HSE06 on r2SCAN geometries run on InGaZnO4 (space group R3m) doped with 1.4×10²¹ cm⁻³ Nb on 11.1% of the Ga sites, Ga/Zn layer-ordered crystal, periodic neutral dopants on Cs sites, pristine r2SCAN cell, no SOC (remark: not checked against measurements; another form is close in energy, and other methods may prefer it) finished: Nb character of the CBM = 0.9 %, conduction band edge spin splitting (minority minus majority) = 0.017 eV